In$_3$Sr$_9$O$_2$ (space group P-3m1, trigonal), In$_{Sr}^{0}$ center (12-fold site), supercell of 28 atoms | r²SCAN | DOS near E$_F$ (about ±0.4 eV): 0.717 states/eV per atom
SnAg$_8$ (space group I4/mmm, tetragonal) | vdW-DF2 (remark: doubtful) | DOS near E$_F$ (about ±0.4 eV): 0.287 states/eV per atom
ZnPdMgSr (space group R3m, rhombohedral), Ca$_{Sr}$ center, substitution level 1/13 | GGA-PBEsol | DOS near E$_F$ (about ±0.4 eV): 0.489 states/eV per atom
ScYAsTe (space group Cm, monoclinic) | rMS-RPBEl | DOS near E$_F$ (about ±0.4 eV): 0.415 states/eV per atom